crystal & space group & functional & ΔE$_f$ [eV/atom] \\
\hline
orthorhombic La$_3$VO$_6$ & Cmc2$_1$ & r²SCAN+U+rVV10 & -3.44 \\
ZnIn2GeN4 & I-42m & r²SCAN+rVV10 & -0.22 \\
La12Ga20O47Te & P1 & hybrid DFT (HSE06) & -2.53 \\
rhombohedral BaSn$_3$O$_4$ & R$\bar{3}$m & DFT (r2SCAN) & -1.68 \\